Simulation summary

We ran LDA+SOC on C3IN (P21/m) (at 6 GPa) and found that its average volume per atom is 14.8 Å³/atom.

We ran DFT (PBEsol) on GaInB<sub>2</sub>N<sub>4</sub> (I-42m) (under uniaxial strain of -0.8% in the [001] direction) and found that its average volume per atom is 9.1 Å³/atom.